We ran PBEsol on Hf-site Sn (site 2 of 2) in ordered Hf0.8Zr0.2N (space group I4/mmm) (Sn doping level: 25%) and found that its average distance from the impurity site to the 6 nearest atoms is 2.632 Å and its ΔV/V (per-atom volumes) is 12.34 %.

We ran LDA on InGa2Al2As5 (space group Cm) and found that its formation energy is -0.36 eV atom⁻¹.